| Formula | Symmetry | System | Functional | Defect formation energy [eV] |
|---|---|---|---|---|
| HgWO4 | #15 | neutral O vacancy (VO), O-rich | r2SCAN | 3.2 |
| HfNb3C4 | #65 | neutral C vacancy (VC), C-rich | r2SCAN | 0.3 |
| Cd2Si2As3P | #5 | neutral Cd vacancy (VCd), Cd-rich | r2SCAN+rVV10 | 2.4 |
| Ag2HgSnSeS3 | #8 | neutral S vacancy (VS), S-rich | HSE06 | 1.4 |
| Y4Mg3Pt2 | #10 | neutral Y vacancy (VY), Y-rich | r2SCAN | 2.2 |
| AgZnInTe3 | Cm | neutral Te vacancy, Te-rich | r2SCAN+rVV10 | 1.8 |
| NaLa2RuO6 | #14 | neutral O vacancy (VO), O-rich | r2SCAN | 4.2 |
| HgCd2Se3 | Cc | neutral Se vacancy, Se-rich | r2SCAN+rVV10 | 2.0 |